Simulation summary

Task: estimate the DFT (r2SCAN) result for rhombohedral MgAu4ZnAl2 (R-3m).
Answer: electronic density of states at the Fermi level N(EF) 0.23 per eV per atom

Q: What does r2SCAN+rVV10 give for RbNa2CeBr8 (P2/m)?
A: The E_form is -1.61 eV/atom.

Q: What does DFT (r2SCAN) give for tetragonal Ca2CuAu4Si3 (P-4m2)?
A: The calculated VBM–CBM gap is 0.00 eV.

Task: estimate the DFT (r2SCAN) result for cubic ScIrZn4 (F-43m).
Answer: stiffness coefficient c11 278 GPa, stiffness coefficient c12 82.7 GPa and stiffness coefficient c44 89.1 GPa

Task: estimate the DFT (r2SCAN) result for CuAlTeO6 (P42nm).
Answer: electron occupation of the 5p subshell per tellurium atom 1.3, barycentre of the filled part of the Te 5p band referenced to the valence band edge Ev -6.07 eV, electron occupation of the 2p subshell per oxygen atom 5.1 and barycentre of the filled part of the O 2p band referenced to the valence band edge Ev -3.19 eV

Q: What does r2SCAN+rVV10 give for BaCuCmTe3 (Cmcm)?
A: The shear modulus is 18.8 GPa, the modulus of elasticity is 48.9 GPa, the Poisson ratio is 0.30, the ρ is 7.28 g/cm³, the bulk modulus is 40.0 GPa and the universal anisotropic index is 2.5.

Q: What does DFT (r2SCAN) give for Mg2Zn3Al (R-3m)?
A: The average Mg Bader charge is 1.56 e, the average Zn Bader charge is -1.08 e and the average Al Bader charge is 0.12 e.

Task: estimate the r2SCAN+rVV10 result for tetragonal Pb9O4Br10 (P4/n).
Answer: principal component of the electric field gradient at the oxygen site 1.30 ×10²¹ V/m², quadrupole asymmetry parameter for oxygen 0.38, size of the O NMR quadrupolar coupling CQ 0.804 MHz and highest ν_NQR(O) 0.235 MHz

Task: estimate the DFT (r2SCAN) result for monoclinic Y2IrCu2 (C2/m).
Answer: plasma energy 3.16 eV, Fermi velocity vF (rms) 3.92 ×10⁵ m/s, product of resistivity and mean free path 20.4 ×10⁻¹⁶ Ω m², plasma frequency along the direction where it is lowest 2.58 eV, largest intraband plasma frequency 3.77 eV and resistivity–mean free path product along the best axis 14.1 ×10⁻¹⁶ Ω m²

Q: What does r2SCAN+rVV10 give for triclinic AgBrCl6 (P-1)?
A: The electron occupation of the 4d subshell per silver atom is 9.8, the barycentre of the filled part of the Ag 4d band referenced to the valence band edge Ev is -2.24 eV, the electron occupation of the 4p subshell per bromine atom is 4.3, the electron occupation of the 3p subshell per chlorine atom is 5.2 and the barycentre of the filled part of the Cl 3p band referenced to the valence band edge Ev is -2.46 eV.

Q: What does DFT (r2SCAN) give for YbNiGe2 (Immm)?
A: The small-sphere absorption in water over the 400–700 nm range is 16 μm²/μm³ and the small-sphere absorption in water over the 700–1350 nm range is 6.0 μm²/μm³.

Q: What does DFT (r2SCAN) give for InF3 (R-3c)?
A: The bulk modulus divided by modulus of rigidity is 0.91, the longitudinal acoustic velocity is 3.23 km s⁻¹, the transverse speed of sound is 2.16 km s⁻¹, the average speed of sound is 2.36 km s⁻¹, the θD is 286 K and the minimal lattice thermal conductivity (k_min) is 0.70 W m-1 K-1.